Calculations on the gas-phase transition state leading from HfI4 + Si(OSiH3)3 to HfI3 + SiI(OSiH3)3 (doublet path; second reactant: a molecular model of an E′ centre, which is a threefold Si with an unpaired electron; surface modeled: silica) with ωB97X-D3(BJ) (remark: another of the model's groups binds in the highest saddle, which may lie too low) yield a spin density summed over the first reactant's atoms of 0.60.
With ωB97X-D3(BJ), we obtain for the product complex for the gas-phase ligand-exchange reaction PtF6 + AlCl3 → PtClF5 + AlCl2F (multiplicity = 3) a spin density summed over the first reactant's atoms of 0.96.
With ωB97X-D3(BJ), we obtain for the transition state of the gas-phase ligand exchange Co(acac)2 + AlH3 → CoH(acac) + AlH2(acac) (quartet path, step 2 of 2; acac: acetylacetonate) a spin density summed over the first reactant's atoms of 2.85.
Calculations on the transition state of the gas-phase addition MoO2I2 + NH3 → Mo(NH2O)(OH)I2 (triplet path, step 1 of 2) with ωB97X-D3(BJ) yield a spin density summed over the first reactant's atoms of 1.69.